Simulation summary

## AlInN2 [Cm, no. 8]
PBE results
avg. distance from Al to its 4 NNs: 1.946 Å

## AlGaAsP [Pmm2, no. 25], 4 + 4 superlattice
PBE results
avg. distance from Al to its 4 NNs: 2.432 Å

## InAlPAs [Pm, no. 6]
PBE results
avg. distance from Al to its 4 NNs: 2.475 Å

## AlGaN2 [Pmc21, no. 26], 3 + 3 superlattice
PBE results
avg. distance from Al to its 4 NNs: 1.914 Å

## In2AlGaN4 [Pm, no. 6], 2 + 2 superlattice
PBEsol results
avg. distance from Al to its 4 NNs: 1.935 Å
avg. distance from Ga to its 4 NNs: 1.979 Å

## Al3PAsSb [Cm, no. 8]
PBEsol results
avg. distance from Al to its 4 NNs: 2.501 Å

## AlGaAsSb [Pm, no. 6], 1 + 1 superlattice
LDA results
avg. distance from Al to its 4 NNs: 2.548 Å
avg. distance from Ga to its 4 NNs: 2.539 Å